Relaxed structures from a DFT study of an extra O atom in amorphous W4N

They can include metastable forms, forms that only their symmetry keeps from distorting, and reference structures, such as a clean host or a free molecule. Many lattices were held, and may come from another functional. Learned potentials proposed many of the starting structures, and made any amorphous part.

A cell of the glass with one added O atom (20 N, 1 O and 80 W atoms), relaxed in r2SCAN:
101
Lattice="11.6266 -0.0855 0.0371 -0.0843 11.1101 -0.0422 0.0358 -0.0414 11.0282" pbc="T T T"
W 8.996 6.77 0.013
W 0.692 2.439 0.135
W 2.485 4.587 0.127
N 9.365 4.646 0.054
O 4.107 1.231 0.541
W 0.705 6.636 0.648
N 6.265 2.901 0.928
W 7.473 1.206 0.968
W 7.723 4.329 1.163
W 4.896 4.467 1.151
W 10.832 8.886 1.21
W 4.252 9.017 1.297
N 2.544 9.975 1.262
W 6.392 6.807 1.44
W 10.022 0.658 1.466
N 6.307 8.948 1.603
W 0.984 0.023 1.664
W 10.651 4.459 1.651
W 2.911 2.232 1.826
W 8.243 9.316 2.126
W 1.626 4.586 2.531
N 1.72 6.713 2.542
W 5.711 10.831 2.54
W 3.846 6.624 2.688
W 1.667 8.823 2.752
W 5.915 2.492 2.922
N 9.859 8.428 2.999
W 0.244 2.14 3.149
W 8.543 6.404 3.118
W 11.258 6.913 3.135
W 8.908 3.067 3.167
N 9.967 1.168 3.532
W 7.991 0.435 3.689
N 2.406 2.32 3.739
W 6.138 8.215 3.679
W 6.487 5.103 3.768
W 10.714 10.308 3.817
W 3.779 4.103 3.935
W 2.187 0.254 4.178
W 11.183 4.375 4.342
W 3.73 9.192 4.367
N 9.997 6.101 4.548
W 1.822 6.527 4.65
N 4.931 2.478 4.747
W 5.242 0.442 4.933
W 8.334 9.172 5.069
W 4.671 6.596 5.204
W 6.967 2.638 5.371
W 1.563 3.103 5.415
W 0.841 8.984 5.45
W 9.888 1.864 5.514
W 8.719 4.682 5.453
N 10.34 9.093 5.529
W 0.573 0.649 6.024
N 1.059 5.122 5.957
W 7.238 6.925 5.952
W 9.995 7.208 6.249
W 7.648 0.113 6.429
W 5.681 9.264 6.483
W 4.357 2.909 6.608
W 3.166 10.849 6.639
W 3.128 5.235 6.732
W 3.068 8.093 6.748
W 10.952 4.202 7.027
W 6.22 4.73 7.121
N 0.812 2.805 7.336
W 0.573 6.716 7.285
W 10.068 10.024 7.335
N 9.307 0.927 7.415
W 8.395 2.902 7.683
W 5.643 0.788 7.913
N 3.701 1.463 7.854
N 0.048 0.17 8.12
W 5.133 7.052 8.061
W 8.97 5.808 8.153
W 8.052 8.345 8.18
W 1.262 9.564 8.242
W 1.786 1.299 8.465
W 10.769 2.011 8.459
N 6.074 8.835 8.481
W 1.713 4.028 8.687
N 7.536 4.351 8.724
W 2.333 6.87 9.126
W 4.168 9.395 9.073
W 8.13 0.636 9.172
W 4.367 4.692 9.17
W 10.845 7.932 9.309
W 10.86 4.864 9.732
W 3.748 2.34 9.851
W 6.537 2.965 9.929
N 1.14 5.486 9.988
W 6.725 5.752 9.97
W 11.304 10.908 10.179
W 5.47 0.133 10.53
W 6.547 8.557 10.533
W 9.078 9.565 10.466
W 2.66 0.1 10.605
N 7.265 10.602 10.612
W 9.592 2.507 10.738
W 4.227 6.898 10.806
W 1.637 8.828 10.777

A cell of the glass after its guest was taken out (20 N and 80 W atoms), relaxed in r2SCAN:
100
Lattice="11.6266 -0.0855 0.0371 -0.0843 11.1101 -0.0422 0.0358 -0.0414 11.0282" pbc="T T T"
W 0.749 2.412 0.087
W 2.48 4.573 0.124
N 9.399 4.634 0.078
W 0.719 6.608 0.644
N 6.31 2.938 0.949
W 7.464 1.23 0.964
W 4.884 4.426 1.129
W 7.742 4.357 1.179
W 10.811 8.888 1.216
W 4.24 9.024 1.244
N 2.485 9.894 1.252
W 6.378 6.852 1.435
W 10.033 0.671 1.47
N 6.277 9.012 1.615
W 0.996 0.046 1.671
W 2.984 2.175 1.736
W 10.683 4.434 1.671
W 8.209 9.358 2.143
N 1.708 6.688 2.531
W 5.53 10.968 2.465
W 1.721 4.458 2.588
W 3.83 6.639 2.673
W 1.633 8.815 2.756
W 5.903 2.482 2.92
N 9.829 8.415 2.984
W 0.227 2.132 3.147
W 8.533 6.422 3.101
W 11.247 6.886 3.117
W 8.899 3.077 3.182
N 9.955 1.158 3.537
W 7.971 0.422 3.673
N 2.418 2.474 3.664
W 6.466 5.134 3.739
W 6.115 8.265 3.679
W 10.711 10.303 3.818
W 3.855 4.126 4.018
W 2.192 0.317 4.13
W 11.174 4.374 4.355
W 3.688 9.191 4.37
N 9.985 6.102 4.536
W 1.812 6.515 4.633
N 4.942 2.465 4.773
W 5.246 0.431 4.932
W 8.334 9.178 5.065
W 4.67 6.626 5.194
W 6.976 2.637 5.376
W 1.6 3.136 5.409
W 0.851 9.041 5.445
W 9.87 1.847 5.516
W 8.716 4.682 5.461
N 10.344 9.092 5.524
W 7.228 6.926 5.935
W 0.619 0.716 6.024
N 1.061 5.123 5.96
W 9.993 7.202 6.239
W 7.66 0.102 6.435
W 5.68 9.266 6.473
W 4.353 2.889 6.641
W 3.163 10.854 6.648
W 3.126 5.243 6.728
W 3.049 8.098 6.746
W 10.961 4.169 7.02
W 6.224 4.731 7.119
N 0.849 2.712 7.303
W 0.558 6.699 7.288
W 10.088 10.019 7.327
N 9.31 0.912 7.418
W 8.395 2.898 7.704
W 5.628 0.781 7.905
N 3.675 1.448 7.89
N 0.047 0.144 8.149
W 5.133 7.056 8.051
W 8.967 5.809 8.152
W 8.054 8.346 8.173
W 1.245 9.537 8.239
W 10.781 1.986 8.453
N 6.071 8.838 8.481
W 1.782 1.233 8.564
W 1.711 3.972 8.674
N 7.527 4.351 8.725
W 2.329 6.851 9.112
W 4.171 9.391 9.068
W 8.138 0.627 9.187
W 4.358 4.687 9.159
W 10.831 7.923 9.316
W 10.863 4.84 9.72
W 3.777 2.336 9.886
W 6.514 2.962 9.952
N 1.141 5.455 9.968
W 6.711 5.746 9.976
W 11.33 10.9 10.209
W 5.431 0.212 10.524
W 6.565 8.608 10.53
W 9.097 9.563 10.467
N 7.264 10.624 10.644
W 9.586 2.499 10.729
W 2.82 0.135 10.76
W 4.234 6.898 10.795
W 1.628 8.797 10.761
W 9.003 6.708 11.017

A cell of the glass after its guest was taken out (20 N and 80 W atoms), relaxed in r2SCAN:
100
Lattice="11.6266 -0.0855 0.0371 -0.0843 11.1101 -0.0422 0.0358 -0.0414 11.0282" pbc="T T T"
N 9.447 4.487 0.048
W 2.984 0.218 0.062
W 0.789 2.321 0.125
W 2.518 4.477 0.114
W 9.347 6.568 0.256
W 0.783 6.561 0.466
N 6.3 3.005 0.949
W 7.418 1.292 1.036
W 4.918 4.503 1.124
W 7.765 4.365 1.188
W 6.42 6.918 1.348
W 4.126 8.954 1.298
N 2.332 9.799 1.265
W 10.577 8.736 1.418
W 10.016 0.752 1.507
W 10.755 4.173 1.573
N 6.091 9.087 1.603
W 0.906 0.003 1.702
W 3.204 2.076 1.866
W 7.924 9.752 1.965
W 5.138 0.127 2.429
N 1.73 6.619 2.461
W 1.74 4.449 2.562
W 3.81 6.61 2.608
W 1.477 8.706 2.765
W 5.903 2.592 2.948
W 11.28 6.457 2.86
W 8.505 6.814 3.139
N 9.395 8.864 3.069
W 0.256 2.147 3.195
W 8.944 3.084 3.233
N 9.939 1.218 3.606
N 2.389 2.604 3.649
W 6.037 8.311 3.597
W 7.856 0.608 3.731
W 6.497 5.254 3.717
W 10.722 10.469 3.901
W 3.912 4.167 4.03
W 2.212 0.28 4.072
W 3.623 9.215 4.313
W 11.22 4.381 4.424
N 9.999 6.17 4.378
W 1.85 6.51 4.64
N 4.985 2.528 4.833
W 5.253 0.481 4.94
W 8.379 9.189 4.888
W 4.686 6.671 5.17
W 7.007 2.718 5.439
W 8.757 4.745 5.417
W 0.864 9.06 5.421
W 1.666 3.116 5.466
N 10.38 9.09 5.463
W 9.869 1.842 5.595
W 7.236 6.976 5.925
N 1.086 5.073 5.969
W 0.685 0.755 6.098
W 9.973 7.202 6.17
W 7.676 0.078 6.411
W 5.674 9.302 6.434
W 3.181 10.865 6.646
W 4.343 2.889 6.692
W 3.168 5.237 6.74
W 3.066 8.091 6.696
W 10.97 4.101 7.04
W 6.292 4.788 7.103
W 0.551 6.674 7.207
W 10.1 9.98 7.28
N 1.005 2.475 7.365
N 9.307 0.881 7.465
W 8.433 2.883 7.765
W 5.658 0.798 7.915
N 3.673 1.447 7.931
W 5.122 7.089 8.075
W 8.032 8.409 8.106
W 1.159 9.392 8.098
N 0.056 0.037 8.208
W 9.105 5.857 8.152
N 5.98 8.889 8.415
W 10.872 1.888 8.461
W 1.807 3.84 8.632
W 1.842 0.994 8.743
N 7.582 4.419 8.701
W 4.025 9.483 9.045
W 4.409 4.699 9.149
W 2.315 6.83 9.053
W 8.211 0.535 9.249
W 10.768 7.793 9.333
W 10.943 4.649 9.668
W 3.856 2.335 9.919
N 1.208 5.332 9.876
W 6.789 5.833 9.948
W 6.575 3.003 9.951
W 11.208 10.815 10.248
W 6.443 8.682 10.42
W 5.53 0.213 10.461
W 9.106 9.432 10.452
W 9.51 2.425 10.668
W 1.541 8.828 10.693
W 4.201 6.907 10.757
N 7.362 10.576 10.939

A cell of the glass with one added O atom (20 N, 1 O and 80 W atoms), relaxed in r2SCAN:
101
Lattice="11.2217 -0.2864 0.2374 -0.2879 11.0609 -0.0119 0.238 -0.0116 11.4407" pbc="T T T"
W 9.403 8.065 0.369
W 7.337 10.566 0.432
W 6.443 2.267 0.525
W 2.942 8.711 0.451
N 10.675 3.002 0.623
W 4.546 10.931 0.778
W 6.231 8.275 0.868
W 4.809 4.586 1.035
W 10.021 10.525 1.057
W 1.937 0.318 1.303
W 8.711 3.664 1.314
N 6.82 4.431 1.42
W 0.107 5.029 1.358
N 10.639 6.711 1.431
N 7.964 7.193 1.606
W 2.453 6.194 1.664
N 4.615 9.155 1.847
W 2.321 3.226 1.933
W 0.507 8.652 1.907
W 10.828 1.969 2.426
W 4.527 1.714 2.561
W 8.26 1.066 2.656
W 8.141 9.088 2.804
W 4.636 7.388 2.914
W 6.862 6.073 2.978
W 2.98 9.757 2.981
N 1.001 10.306 3.145
W 9.519 6.7 3.165
W 6.507 3.465 3.269
W 5.801 10.233 3.336
W 4.049 4.905 3.564
W 10.249 10.626 3.638
W 9.506 4.176 3.722
W 1.047 4.345 3.772
N 0.082 7.795 3.908
W 1.446 1.21 4.008
W 2.227 7.021 4.143
W 3.441 2.775 4.693
W 6.121 1.396 4.943
W 8.272 -0.095 5.148
W 3.845 0.099 5.062
W 9.725 8.53 5.144
W 1.24 9.387 5.072
W 10.078 1.973 5.242
W 7.006 8.338 5.18
N 6.823 3.261 5.285
W 4.237 8.746 5.283
W 7.624 5.14 5.516
W 5.016 6.329 5.585
W 0.097 6.507 5.592
N 9.122 3.683 5.737
N 2.43 1.397 5.836
W 2.455 4.883 6.09
W 5.194 3.855 6.309
W 1.015 2.629 6.522
W 10.779 -0.276 6.582
N 6.864 6.76 6.615
N 0.463 4.765 6.699
W 2.602 7.378 6.788
W 5.635 10.588 6.779
W 7.756 2.506 7.003
N 1.031 10.115 6.989
W 8.864 7.087 7.126
N 9.824 8.894 7.238
W 3.755 1.599 7.312
W 9.753 4.45 7.519
W 2.971 9.88 7.587
W 8.014 9.876 7.559
W 5.425 7.94 7.755
N 4.426 3.447 8.145
W 0.203 8.595 8.219
W 9.979 1.637 8.288
W 3.991 5.55 8.263
N 4.719 0.129 8.38
W 1.111 5.894 8.399
W 1.192 0.544 8.472
W 6.96 5.696 8.487
N 0.635 2.58 8.67
O 6.722 2.383 8.791
W 2.537 3.265 8.976
W 7.673 0.665 9.335
W 2.965 7.92 9.429
W 9.6 6.278 9.618
W 8.266 3.487 9.716
W 7.568 8.287 9.709
W 5.308 9.711 9.749
W 5.448 3.785 9.85
N 9.69 8.318 9.767
W 9.761 10.335 9.901
W 3.351 0.221 10
W 11.024 3.924 10.164
W 5.05 6.716 10.49
W 1.026 9.812 10.602
N 6.357 0.506 10.822
W 2.695 5.063 10.825
W 0.794 7.063 10.908
W 1.099 1.93 11
N 9.25 4.788 11.014
W 9.515 1.577 11.288
W 7.402 5.838 11.259
W 3.824 2.347 11.391

A cell of the glass after its guest was taken out (20 N and 80 W atoms), relaxed in r2SCAN:
100
Lattice="11.2217 -0.2864 0.2374 -0.2879 11.0609 -0.0119 0.238 -0.0116 11.4407" pbc="T T T"
W 6.409 2.241 0.346
W 9.408 8.075 0.361
W 2.932 8.704 0.445
W 7.346 10.548 0.364
N 10.665 3.003 0.627
W 4.536 10.916 0.753
W 6.236 8.282 0.873
W 10.006 10.554 1.046
W 4.822 4.58 1.054
W 1.919 0.32 1.311
W 8.699 3.671 1.333
W 0.105 5.031 1.36
N 6.842 4.527 1.481
N 10.658 6.727 1.457
N 7.982 7.211 1.613
W 2.456 6.18 1.674
N 4.606 9.147 1.842
W 2.326 3.225 1.937
W 0.452 8.703 1.906
W 10.825 1.98 2.426
W 4.556 1.72 2.535
W 8.218 1.081 2.603
W 8.149 9.107 2.788
W 4.62 7.378 2.912
W 6.875 6.103 2.982
W 2.976 9.752 2.981
W 6.519 3.45 3.238
W 9.522 6.695 3.179
N 1.005 10.315 3.169
W 5.789 10.218 3.32
W 4.063 4.895 3.588
W 10.26 10.65 3.632
W 9.533 4.174 3.738
W 1.07 4.349 3.784
N 0.097 7.805 3.922
W 1.457 1.224 4.027
W 2.223 7.025 4.149
W 3.466 2.765 4.699
W 6.136 1.383 4.897
W 8.264 -0.119 5.105
W 3.842 0.098 5.062
W 9.727 8.541 5.144
W 1.242 9.393 5.092
W 7.009 8.346 5.179
W 10.09 1.947 5.273
N 6.805 3.246 5.28
W 4.251 8.745 5.293
W 7.617 5.091 5.535
W 5.02 6.323 5.587
W 0.101 6.503 5.609
N 9.129 3.673 5.729
N 2.446 1.406 5.861
W 2.469 4.88 6.101
W 5.213 3.838 6.354
W 1.016 2.64 6.537
W 10.756 -0.273 6.606
N 6.876 6.743 6.595
N 0.466 4.765 6.715
W 2.61 7.375 6.794
W 5.654 10.624 6.796
W 7.797 2.29 6.918
N 1.019 10.125 7.003
W 8.853 7.105 7.129
N 9.804 8.899 7.243
W 3.778 1.597 7.333
W 9.729 4.432 7.498
W 2.968 9.875 7.575
W 8.003 9.933 7.59
W 5.451 7.928 7.75
N 4.466 3.437 8.192
W 0.208 8.58 8.212
W 4 5.554 8.261
N 4.696 0.098 8.396
W 9.981 1.683 8.359
W 1.114 5.897 8.406
W 1.188 0.535 8.484
W 6.967 5.632 8.458
N 0.662 2.577 8.69
W 2.559 3.271 8.993
W 7.597 0.86 9.242
W 2.97 7.931 9.438
W 9.611 6.27 9.616
W 8.258 3.533 9.731
W 7.558 8.228 9.71
W 5.317 9.692 9.74
N 9.685 8.313 9.762
W 5.459 3.834 9.896
W 9.713 10.327 9.86
W 3.329 0.189 10.004
W 11 3.924 10.168
W 5.045 6.704 10.496
W 0.993 9.809 10.6
N 6.35 0.455 10.756
W 2.702 5.077 10.827
W 0.791 7.064 10.919
W 1.099 1.944 11.007
N 9.258 4.805 11.031
W 9.492 1.584 11.273
W 7.413 5.841 11.285
W 3.796 2.314 11.394

A cell of the glass with one added O atom (20 N, 1 O and 80 W atoms), relaxed in r2SCAN:
101
Lattice="11.2217 -0.2864 0.2374 -0.2879 11.0609 -0.0119 0.238 -0.0116 11.4407" pbc="T T T"
W 9.367 8.031 0.337
W 7.342 10.524 0.385
W 6.397 2.234 0.535
N 10.663 2.917 0.51
W 2.901 8.622 0.555
W 6.171 8.245 0.834
W 4.557 10.932 0.802
W 4.756 4.525 0.989
W 9.991 10.508 1.048
W 8.676 3.643 1.241
W 0.058 4.981 1.243
W 1.871 0.286 1.328
N 6.785 4.408 1.354
N 10.643 6.699 1.436
N 7.91 7.142 1.533
W 2.422 6.129 1.627
W 2.276 3.187 1.799
N 4.557 9.131 1.847
W 0.477 8.669 1.884
W 10.739 1.954 2.365
W 8.186 1.048 2.612
W 4.338 1.656 2.606
W 8.124 9.037 2.775
W 6.814 6.036 2.932
W 4.596 7.371 2.898
W 3 9.892 3.045
W 9.476 6.704 3.125
W 6.467 3.406 3.18
N 1.011 10.292 3.16
W 5.804 10.259 3.29
W 3.959 4.815 3.543
W 10.265 10.614 3.602
W 9.449 4.193 3.656
W 0.98 4.346 3.67
N 0.138 7.819 3.864
W 1.441 1.255 3.954
W 2.214 7.024 4.096
W 6.109 1.373 4.848
W 3.268 2.762 4.783
W 8.344 -0.156 5.112
W 10.012 1.99 5.115
W 6.977 8.335 5.129
W 9.74 8.502 5.112
W 1.256 9.404 5.081
N 6.711 3.262 5.218
W 4.182 8.824 5.232
W 3.85 0.263 5.262
W 7.525 5.117 5.443
W 4.952 6.347 5.507
W 0.064 6.48 5.492
N 9.014 3.671 5.678
W 2.381 4.937 6.033
W 5.074 3.829 6.24
W 0.832 2.676 6.259
W 10.626 10.778 6.449
N 0.403 4.772 6.632
N 6.816 6.746 6.554
W 5.865 10.477 6.643
W 2.586 7.457 6.795
W 7.665 2.476 6.929
N 1.106 10.056 7.039
O 3.124 0.893 7.143
W 8.823 7.026 7.084
N 9.899 8.839 7.195
W 9.678 4.473 7.426
W 8.136 9.786 7.536
W 3.199 9.97 7.612
W 5.36 7.911 7.724
W 5.034 1.363 7.904
N 4.317 3.387 8.081
W 9.924 1.535 8.207
W 3.963 5.564 8.182
W 0.212 8.603 8.217
N 0.544 2.633 8.343
W 1.039 5.935 8.34
W 1.3 0.584 8.391
W 6.937 5.669 8.425
N 6.643 2.351 8.745
W 2.382 3.437 8.732
W 7.5 0.545 9.196
W 2.919 7.89 9.454
W 8.188 3.389 9.622
W 9.552 6.259 9.588
N 2.607 1.615 9.654
W 7.531 8.239 9.659
N 9.655 8.292 9.726
W 5.322 9.687 9.741
W 5.402 3.809 9.785
W 9.715 10.355 9.835
W 10.962 3.859 10.053
W 3.046 10.856 10.169
W 5.006 6.705 10.449
W 0.897 9.693 10.56
W 2.647 5.029 10.71
N 6.367 0.478 10.859
N 9.212 4.719 10.919
W 0.766 7.022 10.889
W 0.985 1.71 10.958
W 9.436 1.532 11.189
W 7.374 5.795 11.155
W 3.813 2.31 11.258

A cell of the glass with one added O atom (20 N, 1 O and 80 W atoms), relaxed in r2SCAN:
101
Lattice="11.3668 0.1282 0.0085 0.1255 11.105 -0.0033 0.0066 -0.0016 11.4419" pbc="T T T"
W 9.277 6.808 0.084
W 3.725 7.545 0.119
W 6.028 9.032 0.143
N 10.932 2.011 0.154
W 1.016 0.438 0.276
W 6.447 0.794 0.44
W 9.306 0.795 0.395
W 5.982 5.893 0.382
N 4.358 1.365 0.62
W 7.937 4.261 0.902
W 11.132 9.282 0.942
W 4.881 3.214 1.357
W 1.782 3.572 1.646
W 8.274 9.452 1.553
N 11.152 11.105 1.825
N 7.909 0.381 1.855
N 1.283 5.693 1.908
W 10.563 5.275 2.05
W 3.492 5.639 1.963
W 2.83 1.207 2.067
W 1.674 7.813 2.17
W 3.746 9.45 2.238
W 11.102 1.993 2.272
N 9.519 3.59 2.367
W 5.909 7.802 2.465
W 7.861 2.258 2.608
W 8.503 6.895 2.666
W 6.029 4.956 3.07
N 9.376 8.821 3.053
W 6.407 10.809 3.068
W 1.168 10.629 3.332
O 9.523 1.461 3.576
W 3.586 3.552 3.854
N 7.886 5.501 3.947
W 10.925 8.053 3.94
W 1.081 5.032 3.973
N 1.636 7.058 4.232
W 3.762 0.239 4.316
W 5.729 2.17 4.325
W 10.159 3.315 4.432
W 3.764 6.445 4.358
W 1.397 2.249 4.683
W 5.174 8.912 4.694
W 8.063 9.186 4.682
W 2.457 8.862 4.87
W 9.647 5.85 5.027
W 7.499 3.923 5.131
W 6.748 6.815 5.077
W 8.251 1.259 5.171
N 9.678 11.015 5.796
W 5.101 4.568 5.941
W 11.046 9.66 5.9
W 6.319 11.137 6.042
W 1.7 0.052 6.219
W 1.048 6.774 6.187
W 2.5 4.521 6.347
W 3.862 1.946 6.413
W 10.814 1.436 6.46
W 11.354 4.226 6.659
W 4.101 7.162 6.793
W 4.22 9.969 6.831
N 10.602 6.081 6.86
W 9.217 7.699 6.915
W 8.901 3.258 7.16
W 6.714 8.577 7.217
W 7.459 5.636 7.329
W 6.366 2.562 7.382
N 11.349 8.321 7.363
W 8.584 0.191 7.715
N 4.901 0.678 7.698
W 1.865 8.961 7.741
W 1.647 2.27 7.872
W 3.88 3.855 8.475
N 10.007 10.01 8.722
W 9.993 5.639 8.795
W 0.329 10.962 8.779
W 3.074 0.102 8.853
W 5.453 5.941 8.9
W 10.444 2.537 8.961
W 2.519 6.678 9.028
W 6.177 10.775 9.084
W 4.349 8.647 9.22
N 0.491 6.351 9.302
W 1.105 4.404 9.364
W 10.955 8.311 9.428
W 7.656 7.532 9.46
N 1.464 1.173 9.713
W 8.058 1.805 9.761
W 7.927 4.595 9.757
N 6.065 1.465 9.976
W 8.767 10.049 10.242
W 5.714 3.377 10.283
N 5.671 7.398 10.376
W 2.998 2.24 10.672
W 1.769 9.107 10.66
W 3.425 4.87 10.905
N 1.581 3.666 11.133
W 10.529 3.919 11.194
N 8.046 8.461 11.267
W 0.727 6.499 11.384
W 3.968 10.658 11.357

A cell of the glass after its guest was taken out (20 N and 80 W atoms), relaxed in r2SCAN:
100
Lattice="11.3668 0.1282 0.0085 0.1255 11.105 -0.0033 0.0066 -0.0016 11.4419" pbc="T T T"
N 10.939 1.991 0.134
W 9.207 6.755 0.088
W 3.719 7.536 0.107
W 6.047 9.037 0.104
W 1.011 0.431 0.31
W 6.466 0.689 0.431
W 5.994 5.879 0.373
W 9.314 0.822 0.465
N 4.394 1.346 0.619
W 7.96 4.238 0.896
W 11.116 9.338 0.983
W 4.836 3.237 1.361
W 1.785 3.564 1.611
W 8.244 9.454 1.589
N 7.921 0.376 1.915
N 1.26 5.696 1.867
N 11.109 11.182 1.898
W 3.486 5.648 1.95
W 2.852 1.176 2.065
W 10.537 5.209 2.075
W 1.639 7.794 2.133
W 3.739 9.416 2.229
W 11.152 2.092 2.315
N 9.455 3.544 2.41
W 5.905 7.804 2.456
W 7.901 2.232 2.691
W 8.545 6.914 2.7
W 6.047 4.958 3.039
N 9.402 8.842 3.054
W 6.448 10.867 3.167
W 1.168 10.666 3.335
W 3.552 3.562 3.844
W 10.936 8.026 3.925
W 1.05 5.047 3.968
N 7.887 5.541 3.963
N 1.643 7.054 4.226
W 3.768 0.243 4.327
W 3.758 6.463 4.335
W 5.705 2.206 4.352
W 10.058 3.274 4.418
W 1.391 2.246 4.704
W 5.207 8.924 4.662
W 8.241 9.346 4.822
W 2.45 8.869 4.874
W 9.672 5.821 5.045
W 8.227 1.296 5.127
W 7.473 3.964 5.139
W 6.726 6.813 5.09
N 9.627 10.939 5.583
W 5.077 4.581 5.936
W 11.061 9.637 5.895
W 6.194 0.076 6.06
W 1.713 0.035 6.213
W 1.047 6.779 6.188
W 10.771 1.387 6.324
W 2.493 4.524 6.346
W 3.859 1.955 6.426
W 11.36 4.197 6.655
W 4.085 7.165 6.775
W 4.249 9.968 6.817
N 10.616 6.058 6.88
W 9.23 7.682 6.929
W 8.89 3.287 7.144
W 6.719 8.613 7.16
W 7.441 5.668 7.338
W 6.373 2.578 7.391
N 11.352 8.328 7.377
W 8.631 0.192 7.683
N 4.906 0.684 7.713
W 1.882 8.957 7.751
W 1.624 2.243 7.854
W 3.87 3.832 8.492
W 0.344 10.982 8.744
W 10.013 5.662 8.834
N 10.017 10.044 8.759
W 3.092 0.076 8.854
W 10.445 2.528 8.892
W 5.444 5.927 8.913
W 2.526 6.679 9
W 6.21 10.768 9.08
W 4.377 8.646 9.2
W 1.128 4.394 9.333
N 0.496 6.35 9.297
W 7.645 7.568 9.439
W 10.97 8.337 9.443
N 1.485 1.142 9.716
W 7.917 4.592 9.745
W 8.083 1.799 9.779
N 6.089 1.449 9.997
W 5.733 3.355 10.305
W 8.783 10.084 10.272
N 5.685 7.394 10.363
W 3.004 2.221 10.663
W 1.773 9.086 10.692
W 3.43 4.866 10.902
N 1.58 3.664 11.108
W 10.505 3.861 11.164
N 8.081 8.474 11.272
W 3.972 10.645 11.349
W 0.485 6.434 11.365

A cell of the glass with one added O atom (20 N, 1 O and 80 W atoms), relaxed in r2SCAN:
101
Lattice="11.3668 0.1282 0.0085 0.1255 11.105 -0.0033 0.0066 -0.0016 11.4419" pbc="T T T"
W 9.313 6.918 0.134
N 10.907 2.028 0.164
W 3.673 7.597 0.18
W 5.985 9.077 0.193
W 1.014 0.474 0.273
W 9.301 0.749 0.421
W 5.936 5.978 0.418
W 6.454 0.766 0.482
N 4.371 1.384 0.68
W 11.127 9.295 0.946
W 7.96 4.409 1.006
W 4.856 3.236 1.377
W 8.28 9.384 1.558
W 1.76 3.632 1.662
N 11.178 11.101 1.837
N 7.925 0.355 1.888
N 1.279 5.753 1.944
W 3.484 5.632 2.001
W 2.792 1.28 2.095
W 10.551 5.371 2.145
W 1.699 7.862 2.194
W 11.06 1.995 2.278
N 9.601 3.612 2.256
W 3.768 9.532 2.281
W 5.889 7.808 2.508
W 7.95 2.285 2.583
W 8.371 6.759 2.7
W 5.987 4.934 3.125
N 9.318 8.734 3.083
W 6.473 10.815 3.139
W 1.177 10.69 3.385
N 9.599 1.538 3.606
W 3.637 3.538 3.875
W 1.118 5.096 4.02
W 10.923 8.096 3.961
N 1.639 7.138 4.25
W 3.822 0.319 4.348
W 5.843 2.186 4.373
W 10.146 3.424 4.376
W 3.746 6.458 4.395
W 8.002 9.098 4.609
W 1.428 2.326 4.66
W 5.123 8.917 4.727
W 2.469 8.934 4.899
W 7.594 4.084 4.987
W 6.699 6.746 5.037
W 8.382 1.4 5.148
W 9.649 5.971 5.093
W 11.12 9.757 5.874
N 9.793 11.17 5.887
W 5.164 4.582 5.952
W 1.026 6.862 6.204
W 6.501 11.089 6.164
W 1.756 0.135 6.26
W 2.529 4.566 6.347
W 3.932 1.988 6.442
W 10.886 1.562 6.484
N 8.013 9.63 6.64
W 11.383 4.308 6.687
W 3.964 7.174 6.835
W 4.261 10.014 6.85
N 10.611 6.19 6.896
W 9.163 7.769 6.957
W 8.928 3.371 7.126
W 6.522 8.419 7.23
W 7.466 5.632 7.324
W 6.433 2.634 7.35
N 11.298 8.453 7.383
W 8.576 0.336 7.724
N 4.943 0.721 7.714
W 1.855 9.027 7.776
W 1.677 2.371 7.895
W 3.89 3.931 8.485
W 9.964 5.688 8.8
O 10.069 10.161 8.793
W 0.429 11.074 8.811
W 3.121 0.152 8.863
W 5.455 5.97 8.934
W 10.408 2.648 9.019
W 2.497 6.716 9.071
W 6.169 10.853 9.16
N 0.461 6.405 9.336
W 4.329 8.686 9.258
W 1.086 4.462 9.41
W 10.927 8.325 9.44
W 7.62 7.52 9.494
N 1.513 1.255 9.723
W 8.053 1.878 9.83
W 7.923 4.651 9.818
N 6.043 1.509 10.035
W 8.715 10.064 10.247
W 5.706 3.423 10.31
N 5.613 7.442 10.418
W 3.01 2.297 10.714
W 1.76 9.161 10.678
W 3.421 4.926 10.925
N 1.579 3.706 11.155
W 10.465 3.969 11.288
N 7.983 8.482 11.258
W 0.715 6.551 11.432
W 3.938 10.713 11.382
